DFT results

Measurements on ZrTiO4 (Pbcn) find a formation enthalpy of -2024.1 kJ/mol (298 K). Calculations on ZrTiO4 (P-4m2) with r²SCAN yield a ΔE_f of -3.4 eV/atom.
With WC, we obtain for Cs4PbCTe (R3m) a ΔE_f of -0.1 eV/atom.